Crystal & Symmetry & System & expt. & Functional & Remark & Result \\
\hline
rhombohedral ordered Sn$_{0.25}$Ge$_{0.75}$ & R3m, no. 160 & (11$\bar{2}$0)-oriented surface, 4.2 Å film, hydrogen-capped & - & PBE & - & ionization potential 5.0 eV \\
trigonal ordered Ga$_{0.5}$Al$_{0.5}$N & P3m1, no. 156 & Cd on the Al site (site 1 of 2), 1 in 8 & - & revPBE & doubtful & net spin moment of the cell 0.375 μB; largest spin moment on one atom 0.046 μB \\
monoclinic PtNiO$_4$ (platinum nickel oxide) & C2/m, no. 12 & sheet, 1 layer & - & PBE+D3(BJ) & - & electron affinity 6.8 eV \\
CuPt-ordered InP$_{0.5}$As$_{0.5}$ & - & - & - & TPSS & - & theoretical gap between filled and empty levels 0.164 eV \\
NiAs-type TiS & - & (10$\bar{1}$0)-oriented surface, 5.6 Å film & - & PBEsol & - & mean distance to the nearest neighbour 2.387 Å; distance between the film's outermost nuclei 4.689 Å; shortest distance between two atoms 2.369 Å \\
cubic Cs$_2$ZrI$_6$ & - & (111)-oriented surface, 20.0 Å film & - & HSE06@PBE & - & ionization potential 6.2 eV \\
tetragonal ordered SrZr$_{0.5}$Ti$_{0.5}$O$_3$ & I4/m, no. 87 & (100)-oriented surface, 8.4 Å film & - & rigid-ion Morse (force field) & - & surface energy 1.7 J/m² \\
trigonal ZnSiN$_2$ & P3m1, no. 156 & - & - & PBEsol & - & bulk modulus 184 GPa \\
trigonal ZrTi$_2$N$_3$ (zirconium titanium nitride) & P$\bar{3}$m1, no. 164 & - & - & BLYP & - & density of states within about 0.2 eV of the Fermi level 0.379 states/eV per atom \\
cubic NiS (nickel sulfide) & Fm$\bar{3}$m, no. 225 & - & NiS (α): formation enthalpy = -82 kJ/mol & PBE & doubtful: it includes the strain energy of another functional's geometry & formation energy -0.2 eV per atom \\
hexagonal intermetallic Au$_2$AgSn & P$\bar{6}$m2, no. 187 & Bi on the Sn site, 1 in 8 & - & LDA & - & density of states within about 0.4 eV of the Fermi level 0.457 states/eV per atom \\
tetragonal BeZnO$_2$ (beryllium zinc oxide) & I$\bar{4}$2d, no. 122 & Au on the Be site, 1 in 8 & - & PBE+U & - & net spin moment of the cell 1 μB; largest spin moment on one atom 0.334 μB \\
rutile VO$_2$ & - & (100)-oriented surface, 11.3 Å film & VO2 (P21/c): work function = 4.81 eV & PBEsol & - & work function 5.8 eV \\
tetragonal Hf$_3$C$_2$N & I4/mmm, no. 139 & (001)-oriented surface, 20.6 Å film & - & r2SCAN & doubtful: it includes the strain energy of another functional's geometry & surface energy 2.0 J/m² \\
monoclinic ordered NiGe$_{0.5}$Si$_{0.5}$ & P2$_1$/m, no. 11 & (010)-oriented surface, 6.8 Å film & - & PBE & - & surface energy 1.6 J/m² \\
GaAl2As3 & Imm2 & (010) surface, 18.3 Å film & - & PBE & - & theoretical band gap 1.0 eV \\
orthorhombic ordered PtGe$_{0.5}$Si$_{0.5}$ & Pmc2$_1$, no. 26 & (010)-oriented surface, 18.1 Å film & - & PBEsol & - & surface energy 2.0 J/m² \\
In6P5As & R3 & - & - & PBE & - & lattice constant a 7.330 Å; lattice constant c 20.84 Å; density 4.719 g/cm³; mean distance to the nearest neighbour 2.586 Å; mean distance from In to its 4 nearest neighbours 2.596 Å \\
clinopyroxene MgGeO$_3$ & C2/c, no. 15 & - & MgGeO3 (phase not stated): formation enthalpy = -1208.3 kJ/mol (298 K) & PBEsol & - & formation energy -2.2 eV per atom \\
tetragonal ordered Hf$_{0.5}$Zr$_{0.5}$GeO$_4$ & I$\bar{4}$, no. 82 & - & - & TPSS & doubtful: it includes the strain energy of another functional's geometry & formation energy -2.7 eV per atom \\
HfTiC & Cmmm & (010) surface, 7.6 Å film & - & PET-OMat-S (machine-learned potential) & - & surface energy 2.1 J/m² \\
InGa3Al2N6 & P3m1 & Mn substituting for Al (site 2 of 2), 1 in 6 & - & PET-OMat-S (machine-learned potential) & - & substitution energy 3.2 eV \\
monoclinic ordered InTe$_{0.25}$Se$_{0.25}$S$_{0.5}$ & Cm, no. 8 & sheet, 1 layer & - & PET-MAD-S 1.6+D3(BJ) (machine-learned potential) & - & cleavage energy 0.3 J/m² \\
orthorhombic intermetallic CaZn$_3$Cu$_2$ & Cmmm, no. 65 & - & - & PBEsol & - & density 6.342 g/cm³; mean distance to the nearest neighbour 2.602 Å; lattice constant a 5.091 Å; lattice constant b 9.071 Å; lattice constant c 4.120 Å; mean distance from Cu to its 6 nearest neighbours 2.526 Å \\
orthorhombic Cs$_3$Rb$_3$Cl$_3$IBr$_2$ & Cmm2, no. 35 & (010)-oriented surface, 8.7 Å film & - & r2SCAN & - & ionization potential 5.4 eV \\
tetragonal ordered Ge$_{0.5}$Si$_{0.5}$O$_2$ & P$\bar{4}$2$_1$m, no. 113 & - & - & HSE06@PBE & - & theoretical smallest direct gap 4.960 eV \\
rhombohedral NbSiC$_2$ & R3m, no. 160 & (11$\bar{2}$0)-oriented surface, 8.0 Å film & - & PBE & - & density of states within about 0.2 eV of the Fermi level 0.282 states/eV per atom \\
orthorhombic intermetallic Pd$_2$Ni$_3$ & Immm, no. 71 & (001)-oriented surface, 13.5 Å film & - & PBE & - & net magnetic moment 0.6 μB per atom \\
anti-Th3P4-type La$_4$Sb$_3$ & - & - & a = 9.63 Å & PBE & - & lattice constant a 9.711 Å \\
Ge2As2O & Cmc21 & - & - & MACE-MPA-0 (machine-learned potential) & - & bulk modulus 27 GPa \\
tetragonal NbS$_2$ (niobium sulfide) & P4$_2$/mnm, no. 136 & (001)-oriented surface, 9.9 Å film & - & PBE & - & work function 4.9 eV \\
orthorhombic SnS (tin sulfide) & Pnma, no. 62 & - & band gap = 1.09 eV (orthorhombic, 300 K) & HSE03 & - & theoretical band gap 0.9 eV \\